Calculated properties

formula  symmetry  case  theory  remark  result  expt.
monoclinic TiMoReSe6  Cm, monoclinic  biaxially strained by -3.6% in the (010) plane  r2SCAN+rVV10  -  a-axis lattice constant 15.58 Å; b lattice parameter 3.391 Å; c-axis length 7.229 Å; density ρ 7.534 g/cc; mean distance to the closest neighbouring atom 2.501 Å; shortest Re nearest-neighbour distance 2.496 Å  -
orthorhombic Ga2SiO5  Pnma, orthorhombic  at p = 9 GPa  r2SCAN meta-GGA  -  first-shell Si bond distance (max.) 1.628 Å; ΔV/V0 -5.162 %  -
monoclinic FeZn6Ga6  C2/m, monoclinic  -  DFT-LDA  -  magnetic moment 0.02 μB/atom  -
orthorhombic Pb3ZnSSe3  Amm2, orthorhombic  at p = 1.5 GPa  DFT (PBEsol)  doubtful: the gap is so narrow that the bands may be crossed or inverted  calculated direct gap Eg,dir 0.072 eV  -
tetragonal Ti3Ru2Ir  I4/mmm, tetragonal  ordering with I4/mmm symmetry, 56% of pairs unlike  PET-MAD-S 1.6 (machine-learned potential)  -  ΔEf -0.90 eV/atom  -
stannite Cu2CdSnS4  I-42m  -0.5% uniaxial strain along [100]  HSE06 hybrid DFT  -  calculated band gap 1.25 eV  unstrained Cu2CdSnS4 (I-42m): band gap 1.41 eV
hexagonal Hf3Zr3NiSb2  P-62m, hexagonal  -  mBEEF  doubtful: it includes the strain energy of another functional's geometry  ΔEf -0.65 eV/atom  -
tetragonal YPd5Se  P4/mmm, tetragonal  with the lattice vectors of YPd5Te  HSEsol  -  calculated band gap 0.00 eV  -
Fe2CoPt2Ni3  Pmmm  -  r2SCAN meta-GGA  -  first-shell Co bond distance (max.) 2.605 Å  -
tetragonal Ag2LiSbTe4  I-42m, tetragonal  -  r2SCAN meta-GGA  -  average volume per atom 33.3 Å^3/atom  -
monoclinic HgSnAs2  Cm, monoclinic  -  HSE06 hybrid DFT  -  calculated band gap 0.00 eV  -
orthorhombic LaTaO4  -  ε_[100] = +3%, uniaxial  r2SCAN meta-GGA  -  calculated band gap 3.57 eV  -
tetragonal BaSrPb  P4/nmm, tetragonal  -  DFT (PBEsol)  -  bulk modulus 22 GPa  -
trigonal AuCuIn2Bi4  P3m1, trigonal  -  r2SCAN meta-GGA  doubtful  density of electronic states g(E) within roughly 0.2 eV on either side of the Fermi level 0.466 states/eV per atom  -
orthorhombic NaSb3O4Br2  Amm2, orthorhombic  -  DD-RSH-CAM+SOC  -  calculated band gap 2.92 eV  -
C8H6N2O2S4  P-1  -  HSEsol  -  calculated direct gap Eg,dir 1.994 eV; reciprocal of the direction-averaged inverse hole effective mass 0.860 m_0  -